DFT results

When the reaction O-H* + O-Zr(OH)3* → (O)2Zr(OH)2* + H2O (condensation; following O-H* + ZrCl4 → O-ZrCl3* + HCl and then O-ZrCl3* + H2O → O-ZrCl2(OH)* + HCl and then O-ZrCl2(OH)* + H2O → O-ZrCl(OH)2* + HCl and then O-ZrCl(OH)2* + H2O → O-Zr(OH)3* + HCl; the grafted Zr is bonded to one O and one OH of the surface) on a-SiO$_2$ at a surface coverage of 4.1 OH/nm² (1.45 nm² cell) is calculated with transition-state theory on r2SCAN+rVV10 (remark: not checked against measurements; may be largely strain; one patch of a glass that a learned potential made; the products lie above the transition state), the log10 of the barrier-crossing rate constant (k in s⁻¹) at 100 °C is 8.4, the log10 of the barrier-crossing rate constant (k in s⁻¹) at 200 °C is 9.3, the log10 of the barrier-crossing rate constant (k in s⁻¹) at 300 °C is 9.9 and the log10 of the barrier-crossing rate constant (k in s⁻¹) at 400 °C is 10.3.